Simulation summary

r2SCAN gives 1T-tantalum disulfide a plasma frequency anisotropy ωp,mid/ωp,max along the principal axes of 1, a flat-surface solar absorptance of 55 %, a light transmittance τv of a layer of thickness 10 nm under daylight illumination of 59 %, a Q_LSP (−ε′/ε″) at 633 nm of 0.18, an optical reflectance for 633 nm light of 46 % and a reflectance contrast between polarisations at 633 nm of 34 points.

r2SCAN gives Li2BaTb2Sc2Te6 in #166 a plasma frequency anisotropy ωp,mid/ωp,max along the principal axes of 1, a flat-surface solar absorptance of 60 %, a light transmittance τv of a layer of thickness 10 nm under daylight illumination of 83 %, a Q_LSP (−ε′/ε″) at 633 nm of 0.16, an optical reflectance for 633 nm light of 26 % and a reflectance contrast between polarisations at 633 nm of 38 points.

r2SCAN predicts that Ir3In3Ge4 in #229 has a plasma frequency anisotropy ωp,mid/ωp,max along the principal axes of 1, a flat-surface solar absorptance of 48 %, a light transmittance τv of a layer of thickness 10 nm under daylight illumination of 38 %, a Q_LSP (−ε′/ε″) at 633 nm of 0.00, an optical reflectance for 633 nm light of 40 % and a reflectance contrast between polarisations at 633 nm of 0 points.

r2SCAN+rVV10 predicts that K8ScS4 in #216 (remark: only rough, in a semimetal) has a plasma frequency anisotropy ωp,mid/ωp,max along the principal axes of 1.

r2SCAN gives Li6GeSbSe2 in #139 a plasma frequency anisotropy ωp,mid/ωp,max along the principal axes of 1, a flat-surface solar absorptance of 47 %, a light transmittance τv of a layer of thickness 10 nm under daylight illumination of 76 %, a Q_LSP (−ε′/ε″) at 633 nm of 0.87, an optical reflectance for 633 nm light of 56 % and a reflectance contrast between polarisations at 633 nm of 53 points.

r2SCAN predicts that ScTaN2 in #194 (remark: only rough, in a semimetal) has a plasma frequency anisotropy ωp,mid/ωp,max along the principal axes of 1.

r2SCAN gives Zr3C2Cl2 in #186 a plasma frequency anisotropy ωp,mid/ωp,max along the principal axes of 1, a flat-surface solar absorptance of 56 %, a light transmittance τv of a layer of thickness 200 nm under daylight illumination of 0.00 %, a Q_LSP (−ε′/ε″) at 555 nm of 0.00, an optical reflectance for 555 nm light of 29 % and a reflectance contrast between polarisations at 555 nm of 26 points.

r2SCAN predicts that Ca4TlPb3 in R-3m has a plasma frequency anisotropy ωp,mid/ωp,max along the principal axes of 0.99, a flat-surface solar absorptance of 26 %, a light transmittance τv of a layer of thickness 10 nm under daylight illumination of 55 %, a Q_LSP (−ε′/ε″) at 800 nm of 2.54, an optical reflectance for 800 nm light of 86 % and a reflectance contrast between polarisations at 800 nm of 2 points.

r2SCAN gives CaY3Sc4Te8 in #166 a plasma frequency anisotropy ωp,mid/ωp,max along the principal axes of 1, a flat-surface solar absorptance of 51 %, a light transmittance τv of a layer of thickness 10 nm under daylight illumination of 84 %, a Q_LSP (−ε′/ε″) at 633 nm of 0.24, an optical reflectance for 633 nm light of 28 % and a reflectance contrast between polarisations at 633 nm of 12 points.

r2SCAN gives Al12W5N13 in #119 a plasma frequency anisotropy ωp,mid/ωp,max along the principal axes of 1, a flat-surface solar absorptance of 65 %, a light transmittance τv of a layer of thickness 200 nm under daylight illumination of 0.00 %, a Q_LSP (−ε′/ε″) at 555 nm of 0.00, an optical reflectance for 555 nm light of 35 % and a reflectance contrast between polarisations at 555 nm of 6 points.

r2SCAN predicts that Mg3NbN3F in #160 (remark: only rough, in a semimetal) has a plasma frequency anisotropy ωp,mid/ωp,max along the principal axes of 0.91.

r2SCAN+rVV10 predicts that K2Ag2Au in #71 has a plasma frequency anisotropy ωp,mid/ωp,max along the principal axes of 0.90, a flat-surface solar absorptance of 47 %, a light transmittance τv of a layer of thickness 10 nm under daylight illumination of 53 %, a Q_LSP (−ε′/ε″) at 633 nm of 0.83, an optical reflectance for 633 nm light of 49 % and a reflectance contrast between polarisations at 633 nm of 66 points.